Simulation summary

r²SCAN run on interstitial O at the asymmetric 61.9° grain boundary (1 -5 5)/(-7 -1 1) (Σ17) in fluorite CoSi2, site ranked 26 of 77 from the most stable by a learned potential, 0.99 solute atoms per nm² (remark: not checked against measurements; may depend on the cell's size) finished: energy of segregation from the most favourable site in bulk CoSi₂ (negative if exothermic) = -0.09 eV